Computed values

O4 Sn1 W1 (space group Pnma, #62), (1 0 2)-oriented surface by r2SCAN -> surface energy 0.16 J/m2
Mn3 Na2 O7 (space group P-1, #2) by r2SCAN+U (remark: the magnetic order is undecided) -> total magnetic moment per atom 0.75 Bohr magnetons per atom